Calculated properties

Crystal & System & Method & Remark & Result \\
\hline
gas-phase reaction SiMe3(OEt) + H2O → SiMe2(OH)(OEt) + CH4 & - & transition-state theory on ωB97M(2)//PBE0-D3(BJ) & not checked against measurements; the barrier from the reactants' complex may be much higher & common logarithm of the pseudo-unimolecular rate constant in s⁻¹ at 200 °C with the co-reactant at 100 Pa -18.8; common logarithm of the pseudo-unimolecular rate constant in s⁻¹ at 300 °C with the co-reactant at 100 Pa -15.1; common logarithm of the pseudo-unimolecular rate constant in s⁻¹ at 400 °C with the co-reactant at 100 Pa -12.5 \\
the gas-phase reaction Pt(MeCp)Me3 + HF → Pt(MeCp)Me2F + CH4 & - & transition-state theory on ωB97M(2)//PBE0-D3(BJ) & not checked against measurements; the barrier from the reactants' complex may be much higher & common logarithm of the pseudo-unimolecular rate constant in s⁻¹ at 200 °C with the co-reactant at 100 Pa -15.0; common logarithm of the pseudo-unimolecular rate constant in s⁻¹ at 300 °C with the co-reactant at 100 Pa -11.9; common logarithm of the pseudo-unimolecular rate constant in s⁻¹ at 400 °C with the co-reactant at 100 Pa -9.7 \\
gas-phase reaction Hf(MeCp)2Me(OMe) + NH3 → Hf(MeCp)Me(NH2)(OMe) + MeCpH & - & transition-state theory on ωB97M-V//PBE0-D3(BJ) & not checked against measurements; the barrier from the reactants' complex may be much higher & common logarithm of the pseudo-unimolecular rate constant in s⁻¹ at 200 °C with the co-reactant at 100 Pa -12.8; common logarithm of the pseudo-unimolecular rate constant in s⁻¹ at 300 °C with the co-reactant at 100 Pa -10.2; common logarithm of the pseudo-unimolecular rate constant in s⁻¹ at 400 °C with the co-reactant at 100 Pa -8.3 \\
the gas-phase reaction SeMe2 + H2O → SeMe(OH) + CH4 & - & transition-state theory on ωB97M-V//PBE0-D3(BJ) & not checked against measurements; the barrier from the reactants' complex may be much higher & common logarithm of the pseudo-unimolecular rate constant in s⁻¹ at 200 °C with the co-reactant at 100 Pa -35.8; common logarithm of the pseudo-unimolecular rate constant in s⁻¹ at 300 °C with the co-reactant at 100 Pa -29.0; common logarithm of the pseudo-unimolecular rate constant in s⁻¹ at 400 °C with the co-reactant at 100 Pa -24.2 \\
the gas-phase reaction BH3 + HF → BH2F + H2 & - & transition-state theory on ωB97M(2)//PBE0-D3(BJ) & not checked against measurements; the barrier from the reactants' complex may be much higher & common logarithm of the pseudo-unimolecular rate constant in s⁻¹ at 200 °C with the co-reactant at 100 Pa -0.9; common logarithm of the pseudo-unimolecular rate constant in s⁻¹ at 300 °C with the co-reactant at 100 Pa -0.1; common logarithm of the pseudo-unimolecular rate constant in s⁻¹ at 400 °C with the co-reactant at 100 Pa 0.4 \\
gas-phase reaction Sr(dmap)2 + H2O → Sr(OH)(dmap) + Hdmap & dmap: 1-dimethylamino-2-propoxo & transition-state theory on CCSD(T)//PBE0-D3(BJ) & not checked against measurements; the saddle lies below the separated products; the reactants first form a complex; the barrier from the reactants' complex may be much higher & common logarithm of the pseudo-unimolecular rate constant in s⁻¹ at 200 °C with the co-reactant at 100 Pa 4.1; common logarithm of the pseudo-unimolecular rate constant in s⁻¹ at 300 °C with the co-reactant at 100 Pa 5.2; common logarithm of the pseudo-unimolecular rate constant in s⁻¹ at 400 °C with the co-reactant at 100 Pa 5.9 \\
the gas-phase reaction In(OtBu)3 + H2S → In(OtBu)2(SH) + tBuOH & - & transition-state theory on r2SCAN-D4//PBE0-D3(BJ) & not checked against measurements; the saddle lies below the separated products; the reactants first form a complex; the barrier from the reactants' complex may be much higher & common logarithm of the pseudo-unimolecular rate constant in s⁻¹ at 400 °C with the co-reactant at 100 Pa 6.2 \\
gas-phase reaction TiF4 + NH3 → TiF3(NH2) + HF & - & transition-state theory on ωB97M-V//PBE0-D3(BJ) & not checked against measurements; the saddle lies below the separated products; the barrier from the reactants' complex may be much higher & common logarithm of the pseudo-unimolecular rate constant in s⁻¹ at 200 °C with the co-reactant at 100 Pa -5.3; common logarithm of the pseudo-unimolecular rate constant in s⁻¹ at 300 °C with the co-reactant at 100 Pa -3.7; common logarithm of the pseudo-unimolecular rate constant in s⁻¹ at 400 °C with the co-reactant at 100 Pa -2.7 \\
gas-phase reaction Ir(EtCp)(chd) + NH3 → Ir(NH2)(chd) + EtCpH & chd: 1,3-cyclohexadiene & transition-state theory on PBE0-D3(BJ) & not checked against measurements; the saddle lies below the separated products; the barrier from the reactants' complex may be much higher & common logarithm of the pseudo-unimolecular rate constant in s⁻¹ at 200 °C with the co-reactant at 100 Pa -14.7; common logarithm of the pseudo-unimolecular rate constant in s⁻¹ at 300 °C with the co-reactant at 100 Pa -11.7; common logarithm of the pseudo-unimolecular rate constant in s⁻¹ at 400 °C with the co-reactant at 100 Pa -9.7 \\
gas-phase reaction Co(MeCp)(cod) + H2 → CoH(cod) + MeCpH & cod: 1,5-cyclooctadiene & transition-state theory on ωB97M(2)//PBE0-D3(BJ) & not checked against measurements; the saddle lies below the separated products; far from the other functionals; a ground state's spin is unsure; the products need a change of spin; oxidative addition wasn't searched & common logarithm of the pseudo-unimolecular rate constant in s⁻¹ at 200 °C with the co-reactant at 100 Pa -32.3; common logarithm of the pseudo-unimolecular rate constant in s⁻¹ at 300 °C with the co-reactant at 100 Pa -24.5; common logarithm of the pseudo-unimolecular rate constant in s⁻¹ at 400 °C with the co-reactant at 100 Pa -20.0 \\
the gas-phase reaction Ge2H6 + NH3 → GeH2(GeH3)(NH2) + H2 & - & transition-state theory on ωB97M-V//PBE0-D3(BJ) & not checked against measurements; the barrier from the reactants' complex may be much higher & common logarithm of the pseudo-unimolecular rate constant in s⁻¹ at 200 °C with the co-reactant at 100 Pa -19.1; common logarithm of the pseudo-unimolecular rate constant in s⁻¹ at 300 °C with the co-reactant at 100 Pa -15.2; common logarithm of the pseudo-unimolecular rate constant in s⁻¹ at 400 °C with the co-reactant at 100 Pa -12.4 \\
gas-phase reaction Sn(NEt2)4 + H2O → Sn(NEt2)3(OH) + HNEt2 & - & transition-state theory on r2SCAN-D4//PBE0-D3(BJ) & not checked against measurements; the barrier from the reactants' complex may be much higher & common logarithm of the pseudo-unimolecular rate constant in s⁻¹ at 200 °C with the co-reactant at 100 Pa 2.9; common logarithm of the pseudo-unimolecular rate constant in s⁻¹ at 300 °C with the co-reactant at 100 Pa 2.8; common logarithm of the pseudo-unimolecular rate constant in s⁻¹ at 400 °C with the co-reactant at 100 Pa 2.7 \\
gas-phase reaction Sc(NEtMe)3 + NH3 → Sc(NH2)(NEtMe)2 + HNEtMe & - & transition-state theory on PBE0-D3(BJ) & not checked against measurements; the saddle lies below the separated products; the reactants first form a complex; the barrier from the reactants' complex may be much higher; at the collision or kT/h limit & common logarithm of the pseudo-unimolecular rate constant in s⁻¹ at 400 °C with the co-reactant at 100 Pa 6.9 \\
gas-phase reaction Zn(NEtMe)2 + H2O → Zn(NEtMe)(OH) + HNEtMe & - & transition-state theory on ωB97M-V//PBE0-D3(BJ) & not checked against measurements; the saddle lies below the separated products; the reactants first form a complex; the barrier from the reactants' complex may be much higher & common logarithm of the pseudo-unimolecular rate constant in s⁻¹ at 200 °C with the co-reactant at 100 Pa 4.7; common logarithm of the pseudo-unimolecular rate constant in s⁻¹ at 300 °C with the co-reactant at 100 Pa 4.3; common logarithm of the pseudo-unimolecular rate constant in s⁻¹ at 400 °C with the co-reactant at 100 Pa 4.0 \\
gas-phase reaction TiF4 + H2 → TiHF3 + HF & - & transition-state theory on r2SCAN-D4//PBE0-D3(BJ) & not checked against measurements; the saddle lies below the separated products & common logarithm of the pseudo-unimolecular rate constant in s⁻¹ at 200 °C with the co-reactant at 100 Pa -14.4; common logarithm of the pseudo-unimolecular rate constant in s⁻¹ at 300 °C with the co-reactant at 100 Pa -11.1; common logarithm of the pseudo-unimolecular rate constant in s⁻¹ at 400 °C with the co-reactant at 100 Pa -8.7 \\
gas-phase reaction MoOCl3 + NH3 → MoOCl2(NH2) + HCl & - & transition-state theory on ωB97M(2)//PBE0-D3(BJ) & not checked against measurements; the saddle lies below the separated products; the barrier from the reactants' complex may be much higher & common logarithm of the pseudo-unimolecular rate constant in s⁻¹ at 200 °C with the co-reactant at 100 Pa -2.0; common logarithm of the pseudo-unimolecular rate constant in s⁻¹ at 300 °C with the co-reactant at 100 Pa -1.2; common logarithm of the pseudo-unimolecular rate constant in s⁻¹ at 400 °C with the co-reactant at 100 Pa -0.6 \\